{"compound": "Mo2SiGe", "system": "(100) thin film, thickness ~10 Å, W replacing the outermost Mo atoms", "method": "r2SCAN meta-GGA", "density of states within about 0.2 eV of the Fermi level [states/eV per atom]": 0.648}
{"compound": "tetragonal WGe2 (110)", "space_group": "I4/mmm", "system": "d_slab = 14.0 Å", "method": "DFT (PBEsol)", "density of states within about 0.2 eV of the Fermi level [states/eV per atom]": 0.592}
{"compound": "Pt3NiSi4", "space_group": "P21/m", "system": "(010) surface, 8.8 Å film", "method": "r²SCAN+rVV10", "density of states within about 0.2 eV of the Fermi level [states/eV per atom]": 0.337}
{"compound": "tetragonal SnSb (100)", "space_group": "I-4m2", "system": "d_slab = 5.9 Å", "method": "DFT (PBE)", "density of states within about 0.2 eV of the Fermi level [states/eV per atom]": 0.509}
{"compound": "orthorhombic Sn3CuO4", "space_group": "Pmm2", "method": "DFT-LDA", "density of states within about 0.2 eV of the Fermi level [states/eV per atom]": 0.231}
{"compound": "Ni3Sn", "space_group": "P63/mmc", "method": "DFT (PBE)", "remark": "doubtful", "density of states within about 0.2 eV of the Fermi level [states/eV per atom]": 0.584}
{"compound": "tetragonal PdCoFe2", "space_group": "P4/mmm", "method": "r2SCAN meta-GGA", "density of states within about 0.2 eV of the Fermi level [states/eV per atom]": 0.398, "mean Fermi velocity [10⁵ m/s]": 5.212, "spin polarisation near the Fermi level [%]": -40.94, "largest spin moment on one atom [μB]": 3.179}
{"compound": "cubic AlSc3 (111)", "space_group": "Pm-3m", "system": "d_slab = 12.6 Å", "method": "DFT (PBEsol)", "density of states within about 0.2 eV of the Fermi level [states/eV per atom]": 1.527}
{"compound": "tetragonal Co2La2O3Se2 (100)", "space_group": "I4/mmm", "system": "d_slab = 4.0 Å", "method": "DFT (PBEsol)", "remark": "not the ground state", "density of states within about 0.2 eV of the Fermi level [states/eV per atom]": 0.676, "spin polarisation near the Fermi level [%]": -31.88, "largest spin moment on one atom [μB]": 1.996}
{"compound": "Mg3Ag", "system": "(0001) thin film, thickness ~12 Å, Zn replacing the outermost Ag atoms", "method": "DFT (PBEsol)", "remark": "doubtful", "density of states within about 0.2 eV of the Fermi level [states/eV per atom]": 0.390}
{"compound": "hexagonal IrRu (11-20)", "space_group": "P-6m2", "system": "d_slab = 8.1 Å", "method": "DFT (PBEsol)", "density of states within about 0.2 eV of the Fermi level [states/eV per atom]": 1.529}
{"compound": "orthorhombic MoW2GeSi5 (010)", "space_group": "Fmm2", "system": "d_slab = 6.8 Å", "method": "DFT (PBE)", "density of states within about 0.2 eV of the Fermi level [states/eV per atom]": 0.720}
{"compound": "GeSi2C2Sn", "space_group": "I-4m2", "system": "(100) surface, 6.9 Å film", "method": "WC", "density of states within about 0.2 eV of the Fermi level [states/eV per atom]": 0.257}
{"compound": "PtPdGeSi", "space_group": "Pmc21", "method": "r2SCAN meta-GGA", "density of states within about 0.2 eV of the Fermi level [states/eV per atom]": 0.264}
{"compound": "Au", "system": "(111) thin film, thickness ~12 Å, Fe replacing the outermost Au atoms", "method": "DFT (PBEsol)", "density of states within about 0.2 eV of the Fermi level [states/eV per atom]": 1.076, "spin polarisation near the Fermi level [%]": -70.00, "largest spin moment on one atom [μB]": 2.969}
{"compound": "phi-In2Ag (101)", "system": "d_slab = 4.5 Å", "method": "WC", "remark": "doubtful", "density of states within about 0.2 eV of the Fermi level [states/eV per atom]": 0.565}